Calculated properties

compound	symmetry	system	theory	remark	surface formation energy with respect to the bulk and H2 molecules [J m-2]
BC8 silicon(110)	-	14.1 Å film, hydrogen-capped	DFT-PBE	-	0.099
hexagonal-diamond germanium(0001)	-	16.5 Å film, hydrogen-capped	rSCAN	-	0.272
SiGe	Pnma	(001) surface, 3.4 Å film, hydrogen-capped	DFT-PBE	-	0.186
Si2GeSn(11-20)	P3m1	6.1 Å film, hydrogen-capped	DFT-PBE	doubtful: it includes the strain energy of another functional's geometry	0.112
SnSi2Ge3	I-4m2	(100) surface, 6.1 Å film, hydrogen-capped	DFT-PBE	doubtful: it includes the strain energy of another functional's geometry	0.154
4H-silicon carbide(10-10)	-	5.3 Å film, hydrogen-capped	DFT-PBEsol	-	-0.006
lonsdaleite (carbon)	P6_3/mmc	(0001) facet, 8.3 Å film, hydrogen-capped	DFT (r2SCAN)	-	-1.022
Ge3Si	P63mc	(10-10) surface, 6.9 Å film, hydrogen-capped	DFT-PBE	doubtful: it includes the strain energy of another functional's geometry	0.265